Calculated properties

Heusler Rh2MnGe (Fm-3m) was studied in vdW-DF-cx, where its spin magnetic moment of Rh equals 0.00 Bohr magnetons and its spin magnetic moment of Mn equals 3.48 Bohr magnetons.
CsCl-type RhHo was studied in DFT-HSE06 (remark: 4f moments left out), where its spin magnetic moment of Rh equals 0.00 Bohr magnetons.
Within PBE+D3, Rh2FeSn (I4/mmm) is found to have a spin magnetic moment of Rh of 0.39 Bohr magnetons and a spin magnetic moment of Fe of 3.11 Bohr magnetons.